Calculated properties

We ran HSEsol on pyrite-type magnesium ditelluride and found that its net spin moment is 0.00 Bohr magnetons per atom.

When InSnF₅ (No. 15) is calculated with HSEsol, the net spin moment is 0.00 Bohr magnetons per atom.

We ran r2SCAN meta-GGA on WMoC (No. 157) and found that its net spin moment is 0.00 Bohr magnetons per atom.

When SnGe₇ (No. 215) is calculated with HSE06 hybrid DFT, the net spin moment is 0.00 Bohr magnetons per atom.

When thallium pertechnetate (No. 88) is calculated with r²SCAN+rVV10, the net spin moment is 0.00 Bohr magnetons per atom.

When NiThO (P4/mmm) is calculated with r2SCAN meta-GGA, the net spin moment is 0.00 Bohr magnetons per atom.

We ran r2SCAN meta-GGA on GaAl (No. 129) and found that its net spin moment is 0.00 Bohr magnetons per atom.

When LaWSbO₆ (No. 14) is calculated with r2SCAN meta-GGA, the net spin moment is 0.00 Bohr magnetons per atom.

When Sr4Ti4Ge5O22 (P21/c) is calculated with HSE06 hybrid DFT, the net spin moment is 0.00 Bohr magnetons per atom.

We ran r²SCAN+rVV10 on Al₃SbTe₃ (No. 7) and found that its net spin moment is 0.00 Bohr magnetons per atom.

When Sr₂Pa₂O₇ (No. 74) is calculated with r2SCAN meta-GGA, the net spin moment is 0.00 Bohr magnetons per atom.

When Ba₂FePdCuZnAs₄ (No. 49) is calculated with r2SCAN meta-GGA, the net spin moment is 0.33 Bohr magnetons per atom.

When Cu₃₁Zn₆Ga₁₄ (No. 160) is calculated with r2SCAN meta-GGA, the net spin moment is 0.00 Bohr magnetons per atom.

When Sc6Ti3C8 (P-31m) is calculated with r2SCAN meta-GGA, the net spin moment is 0.00 Bohr magnetons per atom.

We ran r²SCAN+rVV10 on CuAu-ordered copper aluminum disulfide and found that its net spin moment is 0.00 Bohr magnetons per atom.

When Al₃MoO₆ (No. 155) is calculated with r²SCAN+U, the net spin moment is 0.00 Bohr magnetons per atom.

We ran r²SCAN+rVV10 on MgPdTe₂ (No. 123) and found that its net spin moment is 0.00 Bohr magnetons per atom.

We ran r2SCAN meta-GGA on BiAs3O6 (P-1) and found that its net spin moment is 0.00 Bohr magnetons per atom.

We ran r2SCAN meta-GGA on B7AsP6 (R3) and found that its net spin moment is 0.00 Bohr magnetons per atom.

When Sc₃Zr₆C₈ (No. 164) is calculated with r2SCAN meta-GGA, the net spin moment is 0.00 Bohr magnetons per atom.

We ran r2SCAN meta-GGA on Zn₂GaVN₄ (No. 61) and found that its net spin moment is 0.00 Bohr magnetons per atom.

When MnAl7Nb8O31F (P1) is calculated with r2SCAN meta-GGA (remark: the magnetic order is undecided), the net spin moment is 0.10 Bohr magnetons per atom.

When MnFe3N5 (P3m1) is calculated with r2SCAN meta-GGA (remark: the magnetic order is undecided), the net spin moment is 0.33 Bohr magnetons per atom.

We ran r2SCAN meta-GGA on Ti₄NiCd₄ (No. 139) and found that its net spin moment is 0.73 Bohr magnetons per atom.